According to DFT (PBEsol), RbK3Cl4 (space group Pm-3m) has a cell volume per atom of 31.8 Å³/atom.
At the r2SCAN meta-GGA level, LiAuGe (space group P63/mmc) shows a θD^el of 197.4 K.
According to DFT (PBE), Sr4Se3S (space group Pm-3m) has an orientationally averaged effective hole mass (harmonic average) of 0.418 m_0.
According to DFT (PBEsol), HfAl2 (space group P6/mmm) has a lowest zone-centre optic mode frequency (negative when imaginary) of 144.1 1/cm.
At the DFT-LDA level, Cd2ZnSe3 (space group I-4m2) shows an electron band mass of 0.06 m_0.
At the r2SCAN meta-GGA level, rhombohedral Al4C3 (space group R-3m) (+1.6% uniaxial strain along [0001]) shows an energy difference ΔE with respect to the unstrained lattice of 3.338 meV per atom and a uniaxial stress σ (positive in tension) of 5.801 GPa.
At the rSCAN level, HfPtSi (space group F-43m) shows a calculated Eg (direct) of 2.470 eV.
In experiments on unstrained CdF2 (Fm-3m), the band gap is 8.0 eV (approximate value). At the MS2 level, cubic cadmium fluoride (+0.8% biaxial strain in the (001) plane) shows a calculated energy gap of 3.25 eV.